{"formula": "orthorhombic Sr2Cu2O5", "sg": "Pbam", "xc": "PBEsol+DMFT", "maximum dynamically screened moment of a d shell in the paramagnetic state [Bohr magnetons]": 0.018, "largest instantaneous d-electron local moment [Bohr magnetons]": 0.862, "quasiparticle mass enhancement": 1.159}
{"formula": "tetragonal BaCrS2", "sg": "P4/nmm", "xc": "PBEsol+DMFT", "maximum dynamically screened moment of a d shell in the paramagnetic state [Bohr magnetons]": 3.739, "largest instantaneous d-electron local moment [Bohr magnetons]": 3.888}
{"formula": "orthorhombic BaAg2MnSe4", "sg": "I222", "case": "on the lattice of BaAg2MnS4", "xc": "PBEsol+DMFT", "maximum dynamically screened moment of a d shell in the paramagnetic state [Bohr magnetons]": 3.835, "largest instantaneous d-electron local moment [Bohr magnetons]": 3.994}
{"formula": "cubic Hf2Co6B", "sg": "Fm-3m", "case": "+0.75% biaxial strain in the (001) plane", "xc": "PBEsol+DMFT", "maximum dynamically screened moment of a d shell in the paramagnetic state [Bohr magnetons]": 0.261, "largest instantaneous d-electron local moment [Bohr magnetons]": 1.421, "quasiparticle mass enhancement": 1.541}
{"formula": "rhombohedral ZrTaCr2C4", "sg": "R-3m", "xc": "PBEsol+DMFT", "maximum dynamically screened moment of a d shell in the paramagnetic state [Bohr magnetons]": 1.001, "largest instantaneous d-electron local moment [Bohr magnetons]": 2.121, "quasiparticle mass enhancement": 2.124}
{"formula": "Nb4TiC3", "sg": "P63/mmc", "case": "at 16 GPa", "xc": "PBEsol+DMFT", "maximum dynamically screened moment of a d shell in the paramagnetic state [Bohr magnetons]": 0.313, "largest instantaneous d-electron local moment [Bohr magnetons]": 1.691, "quasiparticle mass enhancement": 1.151}
{"formula": "Cu2MnTiS4", "sg": "Fmm2", "case": "on the lattice of Cu2MnZrS4", "xc": "PBEsol+DMFT", "maximum dynamically screened moment of a d shell in the paramagnetic state [Bohr magnetons]": 4.707, "largest instantaneous d-electron local moment [Bohr magnetons]": 4.739}
{"formula": "MgNiO2", "sg": "Pmmm", "xc": "PBEsol+DMFT", "maximum dynamically screened moment of a d shell in the paramagnetic state [Bohr magnetons]": 1.873, "largest instantaneous d-electron local moment [Bohr magnetons]": 1.905}
{"formula": "tetragonal PdNi3", "sg": "I4/mmm", "xc": "PBEsol+DMFT", "maximum dynamically screened moment of a d shell in the paramagnetic state [Bohr magnetons]": 0.463, "largest instantaneous d-electron local moment [Bohr magnetons]": 1.047, "quasiparticle mass enhancement": 2.743}
{"formula": "cubic NiTaF6", "sg": "Fm-3m", "case": "on the lattice of PdTaF6", "xc": "PBEsol+DMFT", "maximum dynamically screened moment of a d shell in the paramagnetic state [Bohr magnetons]": 0.993, "largest instantaneous d-electron local moment [Bohr magnetons]": 1.002}
{"formula": "trigonal NbVSSe3", "sg": "P3m1", "xc": "PBEsol+DMFT", "maximum dynamically screened moment of a d shell in the paramagnetic state [Bohr magnetons]": 0.625, "largest instantaneous d-electron local moment [Bohr magnetons]": 1.952, "quasiparticle mass enhancement": 1.432}
{"formula": "Fe3Sn", "sg": "P63/mmc", "case": "+1% uniaxial strain along [1-100], other dimensions held", "xc": "PBEsol+DMFT", "maximum dynamically screened moment of a d shell in the paramagnetic state [Bohr magnetons]": 1.707, "largest instantaneous d-electron local moment [Bohr magnetons]": 2.278, "quasiparticle mass enhancement": 4.453}
{"formula": "tetragonal TaRh", "sg": "P4/mmm", "xc": "PBEsol+DMFT", "maximum dynamically screened moment of a d shell in the paramagnetic state [Bohr magnetons]": 0.038, "largest instantaneous d-electron local moment [Bohr magnetons]": 1.252, "quasiparticle mass enhancement": 1.034}
{"formula": "cubic MnFe3N4", "sg": "P-43m", "xc": "PBEsol+DMFT", "maximum dynamically screened moment of a d shell in the paramagnetic state [Bohr magnetons]": 2.486, "largest instantaneous d-electron local moment [Bohr magnetons]": 3.004}
{"formula": "monoclinic Ni3AgSb2Bi", "sg": "Cm", "xc": "PBEsol+DMFT", "maximum dynamically screened moment of a d shell in the paramagnetic state [Bohr magnetons]": 0.050, "largest instantaneous d-electron local moment [Bohr magnetons]": 0.954, "quasiparticle mass enhancement": 1.196}
{"formula": "orthorhombic Y2ReRu2", "sg": "Immm", "xc": "PBEsol+DMFT", "maximum dynamically screened moment of a d shell in the paramagnetic state [Bohr magnetons]": 0.071, "largest instantaneous d-electron local moment [Bohr magnetons]": 1.527, "quasiparticle mass enhancement": 1.079}
{"formula": "tetragonal MgMnCu2N", "sg": "P4/mmm", "xc": "PBEsol+DMFT", "maximum dynamically screened moment of a d shell in the paramagnetic state [Bohr magnetons]": 2.797, "largest instantaneous d-electron local moment [Bohr magnetons]": 3.077}
{"formula": "orthorhombic Mn2N", "sg": "Pnnm", "case": "+2% biaxial strain in the (001) plane, other dimensions held", "xc": "PBEsol+DMFT", "maximum dynamically screened moment of a d shell in the paramagnetic state [Bohr magnetons]": 3.153, "largest instantaneous d-electron local moment [Bohr magnetons]": 3.457}
{"formula": "Nd2CuO4", "sg": "I4/mmm", "case": "on the lattice of Dy2CuO4", "xc": "PBEsol+DMFT", "maximum dynamically screened moment of a d shell in the paramagnetic state [Bohr magnetons]": 0.170, "largest instantaneous d-electron local moment [Bohr magnetons]": 0.767, "quasiparticle mass enhancement": 1.675}
{"formula": "NbMo2CrN2", "sg": "P4mm", "case": "+3% biaxial strain in the (001) plane, other dimensions held", "xc": "PBEsol+DMFT", "maximum dynamically screened moment of a d shell in the paramagnetic state [Bohr magnetons]": 2.887, "largest instantaneous d-electron local moment [Bohr magnetons]": 3.253}
{"formula": "TcF6", "sg": "R-3", "xc": "PBEsol+DMFT", "maximum dynamically screened moment of a d shell in the paramagnetic state [Bohr magnetons]": 0.872, "largest instantaneous d-electron local moment [Bohr magnetons]": 1.649}
{"formula": "perovskite-type Mn4C", "case": "+3.6% uniaxial strain along [001], other dimensions held", "xc": "PBEsol+DMFT", "maximum dynamically screened moment of a d shell in the paramagnetic state [Bohr magnetons]": 3.024, "largest instantaneous d-electron local moment [Bohr magnetons]": 3.390}
{"formula": "tetragonal CrCo8", "sg": "I4/mmm", "case": "+0.8% uniaxial strain along [100]", "xc": "PBEsol+DMFT", "maximum dynamically screened moment of a d shell in the paramagnetic state [Bohr magnetons]": 0.486, "largest instantaneous d-electron local moment [Bohr magnetons]": 2.111, "quasiparticle mass enhancement": 1.830}
{"formula": "tetragonal YMnPtP2", "sg": "I-4m2", "xc": "PBEsol+DMFT", "maximum dynamically screened moment of a d shell in the paramagnetic state [Bohr magnetons]": 0.788, "largest instantaneous d-electron local moment [Bohr magnetons]": 2.038, "quasiparticle mass enhancement": 1.577}
{"formula": "tetragonal Sc2CrNi9", "sg": "P4/mmm", "xc": "PBEsol+DMFT", "maximum dynamically screened moment of a d shell in the paramagnetic state [Bohr magnetons]": 2.163, "largest instantaneous d-electron local moment [Bohr magnetons]": 2.905}
{"formula": "tetragonal CrNi6Sb", "sg": "P4/mmm", "case": "+0.8% uniaxial strain along [110]", "xc": "PBEsol+DMFT", "maximum dynamically screened moment of a d shell in the paramagnetic state [Bohr magnetons]": 2.542, "largest instantaneous d-electron local moment [Bohr magnetons]": 3.076}
{"formula": "hexagonal Y3NiIn5", "sg": "P-62m", "xc": "PBEsol+DMFT", "maximum dynamically screened moment of a d shell in the paramagnetic state [Bohr magnetons]": 0.043, "largest instantaneous d-electron local moment [Bohr magnetons]": 1.001, "quasiparticle mass enhancement": 1.031}
{"formula": "trigonal NiAgB2Cl8", "sg": "P-3m1", "xc": "PBEsol+DMFT", "maximum dynamically screened moment of a d shell in the paramagnetic state [Bohr magnetons]": 0.970, "largest instantaneous d-electron local moment [Bohr magnetons]": 1.016}
{"formula": "Mn3Co4Al", "sg": "Cmmm", "case": "+0.75% biaxial strain in the (001) plane", "xc": "PBEsol+DMFT", "maximum dynamically screened moment of a d shell in the paramagnetic state [Bohr magnetons]": 3.178, "largest instantaneous d-electron local moment [Bohr magnetons]": 3.417}
{"formula": "orthorhombic CrNi3", "sg": "Pmmm", "xc": "PBEsol+DMFT", "maximum dynamically screened moment of a d shell in the paramagnetic state [Bohr magnetons]": 0.960, "largest instantaneous d-electron local moment [Bohr magnetons]": 2.269, "quasiparticle mass enhancement": 1.819}
{"formula": "tetragonal CoNi2Ge", "sg": "P4/mmm", "xc": "PBEsol+DMFT", "maximum dynamically screened moment of a d shell in the paramagnetic state [Bohr magnetons]": 0.491, "largest instantaneous d-electron local moment [Bohr magnetons]": 1.466, "quasiparticle mass enhancement": 1.722}
{"formula": "orthorhombic Fe14AlSn", "sg": "Cmmm", "case": "-2% biaxial strain in the (010) plane", "xc": "PBEsol+DMFT", "maximum dynamically screened moment of a d shell in the paramagnetic state [Bohr magnetons]": 2.084, "largest instantaneous d-electron local moment [Bohr magnetons]": 2.464}